{"compound": "Pb-Sn compound Pb3Sn", "space_group": "P-4m2, No. 115", "system": "(112) face", "method": "r2SCAN+rVV10", "WF [eV]": 3.87}
{"compound": "Li-Ir-Al compound Li2IrAl", "space_group": "F-43m, No. 216", "system": "(110) face", "method": "DFT-r2SCAN", "WF [eV]": 3.83}